the aqueous half-reaction [WOF4(H2O)]⁻ + H⁺ + e⁻ ⇌ [WF4(OH)(H2O)]⁻ by LC-ωPBE-D3(BJ)/SMD//B3LYP-D4 with no outer waters (remark: the same calculation in ωB97M-V/SMD missed its lab check; the method's mean absolute error on like measurements is 0.44 V) → standard electrode potential vs SHE -0.79 V
the aqueous half-reaction [Cu(C3H5O3)(H2O)4]⁺ + e⁻ ⇌ [Cu(C3H5O3)(H2O)2] + 2 H2O, ligand, in any protonation state: L-lactate by LC-ωPBE-D3(BJ)/SMD//B3LYP-D4 with no outer waters and a literature proton hydration energy (remark: the same calculation in ωB97M-V/SMD missed its lab check; the method's mean absolute error on like measurements is 0.44 V) → standard electrode potential vs SHE 0.60 V
reduction [Sn(HPO₄)(OH)₃(H₂O)₂]⁻ + 2 H⁺ + 2 e⁻ → [Sn(HPO₄)(OH)(H₂O)]⁻ + 3 H₂O in aqueous solution, ligand, in any protonation state: phosphate by ωB97M-V/SMD//B3LYP-D4 with 12 explicit outer waters (remark: the method's mean absolute error on like measurements is 0.19 V) → standard electrode potential vs SHE 0.05 V
[TiF₂(OH)₂(H₂O)₂]/[TiF₂(OH)₂(H₂O)₂]⁻ half-cell couple (aq) by ωB97M-V/SMD//B3LYP-D4 with 12 explicit outer waters (remark: the method's mean absolute error on like measurements is 0.19 V) → standard electrode potential vs SHE -0.47 V
the aqueous half-reaction [Cu(C10H8N2)(H2O)4]²⁺ + e⁻ ⇌ [Cu(C10H8N2)(H2O)2]⁺ + 2 H2O, ligand, in any protonation state: 2,2′-bipyridine by r2SCAN-D4/SMD//B3LYP-D4 with no outer waters and a literature proton hydration energy (remark: the same calculation in ωB97M-V/SMD missed its lab check; the method's mean absolute error on like measurements is 0.26 V) → standard electrode potential vs SHE 0.13 V
aqueous reduction reaction [Cu(H₂O₂)(O₂)(H₂O)₄]⁺ + e⁻ ⟶ [Cu(HO₂)₂(H₂O)₃] + H₂O, ligand, in any protonation state: peroxide by LC-ωPBE-D3(BJ)/SMD//B3LYP-D4 with no outer waters and a literature proton hydration energy (remark: the same calculation in ωB97M-V/SMD missed its lab check; the method's mean absolute error on like measurements is 0.44 V; a ligand is largely a radical, so the oxidation state is only formal) → standard electrode potential vs SHE 0.48 V
aqueous half-reaction [WO₂F₃(H₂O)]⁻ + H⁺ + e⁻ → [WOF₃(OH)(H₂O)]⁻ by r2SCAN-D4/SMD//B3LYP-D4 with no outer waters (remark: the same calculation in ωB97M-V/SMD missed its lab check; the method's mean absolute error on like measurements is 0.26 V) → standard electrode potential vs SHE -0.82 V
aqueous half-reaction [Ru(NH3)5(H2O)2]⁴⁺ + e⁻ ⇌ [Ru(NH3)5(H2O)]³⁺ + H2O by r2SCAN-D4/SMD//B3LYP-D4 with no outer waters and a literature proton hydration energy (remark: the same calculation in ωB97M-V/SMD missed its lab check; the method's mean absolute error on like measurements is 0.26 V) → standard electrode potential vs SHE 2.31 V
aqueous half-reaction [GeCl(OH)3] + 2 H⁺ + 2 e⁻ ⇌ [GeCl(OH)(H2O)2] by ωB97M-V/C-PCM//B3LYP-D4 with no outer waters (remark: the same calculation in ωB97M-V/SMD missed its lab check) → standard electrode potential vs SHE -0.21 V
aqueous half-reaction [WO₂Cl₂(OH)(H₂O)]⁻ + H⁺ + e⁻ → [WOCl₂(OH)₂(H₂O)]⁻ by ωB97M-V/C-PCM//B3LYP-D4 with no outer waters (remark: the same calculation in ωB97M-V/SMD missed its lab check) → standard electrode potential vs SHE -0.09 V
aqueous half-reaction [VOF₄(H₂O)]⁻ + H⁺ + e⁻ → [VF₄(OH)(H₂O)]⁻ by ωB97M-V/SMD//B3LYP-D4 with 12 explicit outer waters (remark: the method's mean absolute error on like measurements is 0.19 V) → standard electrode potential vs SHE 0.90 V
aqueous half-reaction [Ce(C2O4)(H2O)6]²⁺ + H2O + e⁻ ⇌ [Ce(C2O4)(H2O)7]⁺, ligand, in any protonation state: oxalate by ωB97M-V/SMD//B3LYP-D4 with no outer waters and a literature proton hydration energy (remark: this method missed its lab check; the method's mean absolute error on like measurements is 0.49 V) → standard electrode potential vs SHE 2.18 V